- one Ne atom on free-standing monolayer h-BN with a divacancy, at the transition state for permeation: r2SCAN+rVV10 (remark: bonds of the sheet break open) calculated E$_{LUMO}$ − E$_{HOMO}$ at Γ (70 sheet atoms per periodic cell) 1.57 eV